r²SCAN ΔSCF on r²SCAN+rVV10 geometries run on hydroxylated α-Al2O3(0001) surface with 15.3 bridging OH groups per nm², O atom (bonded to C and Ti; accepting an H bond from O; one of 4 alike) of intact adsorbed Ti(OEt)4, adsorption density 0.73 nm⁻² (remark: its lab check passed, but had no case like this) finished: O 1s core ionization energy (relative to the vacuum level of the surface with no adsorbate, calibrated using one experimental peak) = 535.87 eV, XPS chemical shift of O 1s from the substrate component = 1.63 eV, initial-state contribution to the O 1s core-level shift relative to the substrate peak = 1.91 eV, final-state contribution to the O 1s core-level shift relative to the substrate peak = -0.28 eV
r²SCAN with half a core hole run on amorphous In-Zn mixed oxide with a molar In-to-Zn ratio of 1:1, O atom (neighbours Zn at 1.99 Å (which has 4 O), In at 2.13 Å (5 O), In at 2.14 Å (5 O), In at 2.15 Å (5 O); 2.81 Å from the defect) at an O vacancy (charge +2; the missing O was bonded to 3 In and 1 Zn; nearest metals In at 2.0 Å, Zn at 2.2 Å, In at 2.4 Å, In at 2.5 Å and In at 3.5 Å), broadening of 1 eV, energy axis shifted so the ZnO peak matches experiment (remark: such values missed their lab check; a learned potential made the glass) finished: leading-edge position of the O K-edge XAS at σ_abs = 0.25 Mb = 531.97 eV, spectral centroid Ec of the oxygen K-edge absorption in the range 528 to 548 eV = 538.35 eV, energy of the 1st of 2 peaks in the oxygen K-edge X-ray absorption spectrum = 533.6 eV, photon energy of O K-edge absorption peak 2 of 2 = 536.2 eV
CCSD(T)//ωB97X-D3(BJ) run on the gas-phase dissociative ionization e⁻ + TaCl4(OSiH3) → TaCl3(OSiH3)⁺ + Cl + 2 e⁻ (remark: not checked against measurements) finished: 0 K thermochemical limit for the reaction = 10.34 eV
r2SCAN run on amorphous In-Ga-Zn oxide (In:Ga:Zn = 1:4:1), O atom (bonded to 1 In, 2 Ga and 1 Zn; 3.84 Å from the defect) at an O vacancy with one H 2.5 Å away (charge +1; as H on metal; the missing O was bonded to 3 Ga; the metals nearest to the vacant site are Ga at 1.8 Å, Ga at 2.2 Å, Ga at 2.3 Å, Zn at 2.8 Å and Ga at 3.1 Å) (remark: such values missed their lab check; a learned potential made the glass) finished: C_Q(¹⁷O) = -2.43 MHz, quadrupole asymmetry parameter η = 0.61
r2SCAN run on amorphous In2O3, O atom (bonded to 4 In; 2.58 Å from the defect) at an O vacancy (charge 0; the missing O was bonded to 4 In; nearest metals In at 1.8 Å, In at 1.9 Å, In at 2.2 Å, In at 2.9 Å and In at 3.5 Å) (remark: such values missed their lab check; a learned potential made the glass; it may ionize in a larger cell) finished: C_Q(¹⁷O) = 3.01 MHz, quadrupole asymmetry parameter η = 0.64
r2SCAN run on wurtzite gallium mononitride, In(Ga)-V(Ga) complex, charge -3, atom: In with 4 N at 2.03 to 2.16 Å, part of the defect finished: ground-state partial charge on indium from Bader analysis = 1.53 e
HSE06 on r²SCAN geometries run on amorphous Ga-Zn mixed oxide with a molar Ga-to-Zn ratio of 5:1, O atom (bonded to 3 Ga at 1.91 to 2.05 Å), pristine, quenched model 4 (remark: such values missed their lab check; a learned potential made the glass) finished: C_Q(¹⁷O) = 4.59 MHz
HSE06 on r²SCAN geometries run on amorphous In-Ga mixed oxide with a molar In-to-Ga ratio of 3:1, Ga atom (bonded to 4 O; 3.46 Å from the defect) at an O vacancy holding one H (charge -1; as H on metal; the missing O was bonded to 2 In and 2 Ga; nearest metals Ga at 1.8 Å, In at 2.3 Å, In at 2.6 Å, Ga at 3.4 Å and Ga at 3.5 Å) (remark: such values missed their lab check; a learned potential made the glass; the structure isn't a minimum in HSE06; it may ionize in a larger cell; metals trap two of the electrons, and in HSE06 such forms are almost never as stable as charge +1; includes a lasting rearrangement of the glass) finished: C_Q (e²qQ/h) of ⁷¹Ga = -12.9 MHz